Computed values

compound	space group	functional	refractive index at long wavelengths	electronic permittivity	refractive index at 589 nm	birefringence at long wavelengths	birefringence at 589 nm	Abbe number
C₁₈H₃₈N₄O₈	#2	r2SCAN+rVV10 shifted to the HSE06 gap	1.59	2.52	1.60	0.108	0.115	65